| crystal | symmetry | case | method | remark | result |
|---|---|---|---|---|---|
| hydroxylated monoclinic ZrO₂(1̄11) with 4.5 bridging OH nm⁻² | - | reaction O-H* + Hf(OtBu)4 → O-Hf(OtBu)3* + tBuOH (Hf(OtBu)4 = tetrakis(tert-butoxo)hafnium), lateral cell area 1.33 nm², under 10 Pa of gas | transition-state theory on HSE06-D3(BJ)//r2SCAN+rVV10 | r2SCAN+rVV10 missed its lab check on sticking probabilities | base-10 logarithm of the reverse rate coefficient in s⁻¹ at 250 °C 13.0; log10 of the reactive sticking coefficient at 250 °C 0.0 |
| As-site-doped GaAs (F-43m) with 6.9×10²⁰ C atoms per cm³ (3.12% of that sublattice) | - | periodically repeated neutral dopants, lattice constants fixed at the undoped r2SCAN values, no SOC | HSE06 on r2SCAN geometries | this method missed its lab check | energy upshift ΔE of the fundamental absorption edge 0.245 eV; hole Drude effective mass 0.410 m0; ωp (unscreened) 1.52 eV |
| gas-phase reaction [Y(OiPr)3]2 → 2 Y(OiPr)3 | - | - | r2SCAN-D4//PBE0-D3(BJ) | not checked against measurements | heat of dissociation at 298 K 279.5 kJ mol⁻¹ |
| low-density a-InGaZnO₄ model with ρ = 4.75 g·cm⁻³ | - | O atom (bonded to 1 In, 1 Ga and 1 Zn at 1.84 to 2.08 Å), undefected host, quenched structure no. 7 | r2SCAN with semicore states | such values missed their lab check; a learned potential made the glass | electric quadrupole coupling constant C_Q of the O-17 nucleus 5.55 MHz |
| SiCl₂F₂* ⟶ SiCl₂F* + F* at the Si-terminated (011) facet of RhSi (MnP structure type, lattice constants b < a < c) | - | - | optB88-vdW//rev-vdW-DF2 | the same calculation in rev-vdW-DF2 missed its lab check; further bonds break past the saddle | intrinsic activation energy of the surface step, from the adsorbed reactant 0.84 eV; energy of the activated complex relative to the reactant in the gas phase 0.36 eV |
| cubic Rh | Fm3̄m | 1/2⟨110⟩ dislocation of edge character, b = 1/2⟨110⟩, line direction ⟨112⟩, slip plane (111), periodic dislocation dipole, core separation 24 Å | PBEsol | not checked against measurements | (ΔV/V_bulk)_min of the atomic Voronoi cells at the core -3.2 %; max[(V_Voronoi − V_bulk)/V_bulk] over core atoms 7.6 %; dislocation core width of the edge component, 25–75% disregistry 10.4 Å |
| a-In–Ga–Zn–O with cation ratio In:Ga:Zn = 5:1:6 | - | Ga atom (bonded to 4 O; 3.36 Å from the defect) at interstitial H (charge +1; as a hydroxyl; nearest metals Zn at 2.6 Å, Ga at 2.7 Å, Zn at 2.8 Å, Zn at 2.8 Å and In at 2.9 Å) | r²SCAN | such values missed their lab check; a learned potential made the glass | NQCC C_Q for Ga-71 -17.5 MHz; quadrupole asymmetry parameter η 0.67 |
| surface reaction CH₃C(O)CHCCH_ads → CH₃CCHCCH_ads + O_ads on single-crystal Mo(321) | - | - | harmonic transition-state theory on RPBE//rev-vdW-DF2 | - | log10 of the forward rate constant in s⁻¹ at 200 °C 2.6; log10 of the forward rate constant in s⁻¹ at 300 °C 4.3; log10 of the forward rate constant in s⁻¹ at 400 °C 5.6; log10 kb (s⁻¹ per site, unit coverages) at 300 °C -6.1 |
| amorphous SiO₂ with a surface OH density of 4.1 nm⁻² | - | band of the symmetric C-H stretch of CH3 bonded to O (2 modes per cell) at the reacting site after the step O-H* + SiPh(OMe)3 → O-SiPh(OMe)2* + MeOH, slab model with a cell area of 1.5 nm² | r2SCAN+rVV10 | such values missed their lab check in r2SCAN+rVV10; one small patch, and a learned potential made the glass; the product may have lower forms | harmonic wave number of the lowest-energy mode in the band 2992 cm^-1; max. harmonic freq. in the band 3014 cm^-1; harmonic vibrational wavenumber for light polarised along the surface normal 3009 cm^-1; ω_harm (E ∥ surface) 2993 cm^-1 |
| one N atom replacing one O atom in amorphous In-Ga oxide (In:Ga atomic ratio 1:2) | - | at the position of a host O atom formerly bound to Ga (1.88 Å), Ga (1.91 Å) and Ga (1.95 Å) | HSE06 | a learned potential made the glass; not checked against measurements, and a related check on crystals missed; one site in one model | reaction energy ΔE for V_O (charge 0) + ½N₂ → filled site (charge -1) with EF at the conduction band minimum (negative if favourable) -0.91 eV; reaction energy ΔE for V_O (charge +2) + ½N₂ → filled site (charge -1) with EF at the conduction band minimum (negative if favourable) -1.04 eV |
| B2 NiAl | Pm-3m | Al on Ni's site | RPBE | not checked against measurements | one third of the trace of the isotropic elastic dipole tensor, Tr(P)/3 (positive if the defect expands the lattice) 6.5 eV |
| monoclinic ZrHfO₄ | Pc | Zr vacancy (V_Zr), total spin moment of 0 μB in the 0 charge state and 1 μB in the -1 charge state | HSE06 | the same atoms are lower as another defect; a lower electronic state was found; one vibration describes it poorly; such values missed their lab check | mean number of phonons emitted (Huang–Rhys factor) on relaxing in charge state 0 from the charge -1 geometry 29; effective harmonic phonon energy of the q = 0 potential energy curve in the 0/-1 configuration coordinate diagram 83 meV; effective harmonic phonon energy of the q = -1 potential energy curve in the 0/-1 configuration coordinate diagram 32 meV |